Computed values

Hf3V2Ga6 in Pmmn, No. 59, (012) surface plane
functional: r²SCAN
specific surface energy: 1.9 J m⁻²

YPd2B in P6_222, No. 180, (11-21) surface plane
functional: r²SCAN
specific surface energy: 1.7 J m⁻²

chromium tantalate in I4_1md, No. 109, (110) surface plane
functional: r²SCAN
specific surface energy: 1.4 J m⁻²

ZnBe3Te4 in P-43m, No. 215, (310) surface plane
functional: r²SCAN
remark: perhaps lowered by a distortion
specific surface energy: 0.6 J m⁻²

Y3Zr2N4 in C2/m, No. 12, (31-2) surface plane
functional: r²SCAN
specific surface energy: 1.3 J m⁻²

TiTaSb in I4/mmm, No. 139, (001) surface plane
functional: r²SCAN
specific surface energy: 0.7 J m⁻²

KCl5 in P-1, No. 2, (100) surface plane
functional: r2SCAN+rVV10
specific surface energy: 0.1 J m⁻²

PaV3O6 in R3, No. 146, (0001) surface plane
functional: r2SCAN+rVV10
remark: may be polar
specific surface energy: 1.7 J m⁻²